First-principles data

| Formula | Symmetry | Method | Remark | Excess enthalpy over a mechanical mixture of Pm-3m CrIr3 and Pm-3m CrRu3 [meV per atom] |
|---|---|---|---|---|
| Cr2RuIr5 | I4/mmm, #139 | PET-OMat-S (machine-learned potential) | doubtful: the cell and its end members may not have kept one structure | -15.07 |